zinc monoxide, O_{i} defect, net spin 1 μB at charge +1 and 0 μB at charge 0 | r2SCAN meta-GGA (remark: one charge would lose its carrier to a band; from an extrapolated curve; such values missed their lab check) | relaxation energy (charge +1, from the geometry of charge 0) 0.58 eV | Huang Rhys factor (charge +1, from the geometry of charge 0) 23
θ-aluminum(III) oxide (C2/m, No. 12), N_{O} defect, on the O site with 3 Al neighbours at a mean 1.79 Å, net spin 0 μB at charge +1 and 1 μB at charge 0 | DD-r2SCAN (remark: a lower electronic state was found; such values missed their lab check) | relaxation energy (charge +1, from the geometry of charge 0) 2.29 eV | Huang Rhys factor (charge +1, from the geometry of charge 0) 26 | effective phonon energy (charge +1, along the +1/0 configuration coordinate) 84 meV | relaxation energy (charge 0, from the geometry of charge +1) 4.98 eV | Huang Rhys factor (charge 0, from the geometry of charge +1) 100 | effective phonon energy (charge 0, along the +1/0 configuration coordinate) 46 meV